Crystal	Symmetry	Functional	Remark	Result
C15H9NO2	P-1	r2SCAN+rVV10 shifted to the HSE06 gap	-	computed E_onset − E_g 0.00 eV; optical absorption edge at 10 μm⁻¹ (direct transitions only) 2.63 eV; absorption coefficient at 589 nm from direct transitions 6.7 per μm; ideal solar cell efficiency for a 0.5 μm thick absorber with direct absorption only 29.9 %
tetragonal ZrGa	I41/amd, no. 141	r²SCAN	metallic, and in good metals electrons carry most of the heat	Wiedemann–Franz electronic thermal conductivity at 300 K 23 W/mK; Pugh's ratio B/G 1.49; longitudinal wave velocity 5.79 km s⁻¹; v_t 3.44 km s⁻¹; average acoustic velocity 3.81 km s⁻¹; θ_D 424 K; minimum lattice thermal conductivity κ_min 0.98 W/mK
tetragonal SrTe3	P4/mmm, no. 123	r2SCAN+rVV10	-	formation energy per atom -0.9 eV/atom
CsTlMoCl6	P312	r2SCAN+U+rVV10	-	Mo spin moment magnitude (with SOC) 1.49 μB
Rb2BaCdBi2	Pmc21	r2SCAN+rVV10	-	mean net atomic charge of Rb from Bader analysis 0.69 e; mean net atomic charge of Ba from Bader analysis 1.26 e; mean net atomic charge of Cd from Bader analysis 0.07 e; mean net atomic charge of Bi from Bader analysis -1.35 e
Ag5O2(PO4)2	P-1	r2SCAN shifted to the HSE06 gap	-	computed E_onset − E_g 0.06 eV; optical absorption edge at 10 μm⁻¹ (direct transitions only) 1.55 eV; absorption coefficient at 589 nm from direct transitions 34 per μm; ideal solar cell efficiency for a 0.5 μm thick absorber with direct absorption only 30.3 %
orthorhombic TaCoZn	Cmcm, no. 63	r²SCAN	-	density of states at the Fermi energy including spin-orbit interaction 0.58 per eV per atom; cohesive energy E_c including the spin-orbit interaction 4.66 eV/atom
Ca4Ag3Au	P4/mmm	r²SCAN	-	imaginary part of the dielectric constant due to interband transitions at 0.5 eV 7.3; imaginary part of the dielectric constant due to interband transitions at 0.75 eV 3.0; imaginary part of the dielectric constant due to interband transitions at 1 eV 3.0; imaginary part of the dielectric constant due to interband transitions at 1.25 eV 4.7; imaginary part of the dielectric constant due to interband transitions at 1.5 eV 5.5; imaginary part of the dielectric constant due to interband transitions at 2 eV 7.2